Calculated properties

## BaCoGaN2 [P1, no. 1]
r²SCAN results
maximum local magnetic moment: 1.56 μB
saturation magnetic polarisation Js: 0.00 T
absolute DOS spin polarization at EF: 51 %

## AcNbO4 [P2/c, no. 13]
r²SCAN results
modulus of rigidity (G): 47 GPa
modulus of elasticity in tension: 125 GPa